| Compound | Space group | Functional | Enthalpy of mixing ΔH_mix from the R3m end members Ga₃AlN₂P₂ and In₃AlN₂P₂ [meV per atom] |
|---|---|---|---|
| Al₂GaIn₅N₄P₄ | Pm | r2SCAN | -41.18 |